DFT results

Task: estimate the r2SCAN+U result for rhombohedral Lu4Pt3GeO14 (#166) (spin-restricted).
Answer: density 10.44 g/cm³

Measurements on CsSnCl3 (monoclinic, P21/c) find a density of 3.45 g/cm³ (single crystal, directly measured density).
Q: What does r2SCAN+rVV10 give for rhombohedral cesium tin chloride CsSnCl3 (#160)?
A: The density is 3.50 g/cm³ and the cohesive energy is 3.33 eV/atom.

Q: What does r²SCAN give for tetragonal scandium hafnium carbide ScHf5C6 (#123)?
A: The density is 11.16 g/cm³, the energy above competing phases is 36 meV/atom, the cohesive energy is 7.76 eV/atom and the states at Fermi level is 0.22 per eV per atom.

Q: What does r2SCAN+rVV10 give for cubic cadmium telluride CdTe3 (#229)?
A: The density is 6.92 g/cm³, the energy above competing phases is 71 meV/atom, the cohesive energy is 2.40 eV/atom and the states at Fermi level is 0.34 per eV per atom.

Task: estimate the r²SCAN result for hexagonal barium hafnium titanium sulfide Ba3Hf2TiS9 (#194).
Answer: density 5.03 g/cm³, energy above competing phases 39 meV/atom and cohesive energy 5.38 eV/atom

Task: estimate the r²SCAN result for monoclinic BeB2S4 (#7).
Answer: density 2.65 g/cm³, energy above competing phases 37 meV/atom and cohesive energy 4.65 eV/atom

Q: What does r²SCAN give for Sc4As4S3 (P-3m1)?
A: The density is 3.94 g/cm³, the cohesive energy is 4.80 eV/atom and the states at Fermi level is 0.184 per eV per atom.

In experiments on PbSnF4 (P4/nmm), the density is 6.57 g/cm³ (tetragonal, X-ray density).
Q: What does r2SCAN+rVV10 give for α-PbSnF4?
A: The density is 7.12 g/cm³, the energy above competing phases is -6 meV/atom and the cohesive energy is 4.21 eV/atom.